Cd5Cl11Cs (C2/m, no. 12) was studied in r²SCAN+rVV10 shifted to the HSE06 gap, where its refractive index extrapolated to infinite wavelength equals 1.79, its optical permittivity ε_opt equals 3.21, its refractive index at 589 nm equals 1.82, its optical anisotropy Δn in the long-wavelength limit equals 0.055, its refractive-index anisotropy at 589 nm equals 0.060 and its V-number equals 35.

Cl6CrSr2 (P21/c, no. 14) was studied in r²SCAN+U+rVV10 shifted to the HSE06 gap, where its refractive index extrapolated to infinite wavelength equals 1.74, its optical permittivity ε_opt equals 3.04, its refractive index at 589 nm equals 1.77, its optical anisotropy Δn in the long-wavelength limit equals 0.019, its refractive-index anisotropy at 589 nm equals 0.021 and its V-number equals 46.

Within r²SCAN shifted to the HSE06 gap, CaLa2O4 (Pnma, no. 62) is found to have a refractive index extrapolated to infinite wavelength of 2.00, an optical permittivity ε_opt of 3.99, a refractive index at 589 nm of 2.04, an optical anisotropy Δn in the long-wavelength limit of 0.050, a refractive-index anisotropy at 589 nm of 0.053 and a V-number of 36.

Within r²SCAN+U shifted to the HSE06 gap, LaTiF6 (Immm) is found to have a refractive index extrapolated to infinite wavelength of 1.42, an optical permittivity ε_opt of 2.02, a refractive index at 589 nm of 1.43, an optical anisotropy Δn in the long-wavelength limit of 0.004, a refractive-index anisotropy at 589 nm of 0.006 and a V-number of 51.